amorphous Ga-Zn oxide (Ga:Zn = 1:5), Zn atom (bonded to 4 O; 3.82 Å from the defect) at an O vacancy holding two H (charge 0; as two H on metals; the missing O was bonded to 1 Ga and 3 Zn; nearest metals Ga at 1.8 Å, Zn at 2.0 Å, Zn at 2.7 Å, Zn at 2.8 Å and Zn at 3.1 Å) by LAK on r2SCAN geometries (remark: such values missed their lab check; a learned potential made the glass) → ⁶⁷Zn NMR quadrupolar coupling parameter C_Q 25.2 MHz
amorphous ternary oxide containing gallium and zinc in a mole ratio of 1 to 2, Zn atom (bonded to 4 O and 1 H; to 4 O without the defect; 1.97 Å from the defect) at interstitial H (charge -1; as H on metal; nearest metals Zn at 1.6 Å, Zn at 2.0 Å, Zn at 2.4 Å, Ga at 2.5 Å and Ga at 2.9 Å) by r2SCAN meta-GGA (remark: such values missed their lab check; a learned potential made the glass; usually not the lowest form at this charge; includes a lasting rearrangement of the glass) → ⁶⁷Zn NMR quadrupolar coupling parameter C_Q -25.9 MHz, EFG tensor asymmetry 0.71
amorphous Ga-Zn oxide (Ga:Zn = 1:1), Zn atom (bonded to 4 O; to 5 O without the defect; 3.97 Å from the defect) at interstitial H (charge -1; as H on metal; nearest metals Ga at 1.6 Å, Zn at 1.7 Å, Zn at 2.7 Å, Ga at 2.7 Å and Ga at 3.2 Å) by HSE06 on r2SCAN geometries (remark: such values missed their lab check; a learned potential made the glass; usually not the lowest form at this charge; includes a lasting rearrangement of the glass) → ⁶⁷Zn NMR quadrupolar coupling parameter C_Q 15.0 MHz
amorphous ternary oxide containing indium and zinc in a mole ratio of 1 to 2, Zn atom (bonded to 4 O at 1.89 to 2.08 Å), melt-quench model no. 7, without defects by HSE06 on r2SCAN geometries (remark: such values missed their lab check; a learned potential made the glass) → ⁶⁷Zn NMR quadrupolar coupling parameter C_Q -27.4 MHz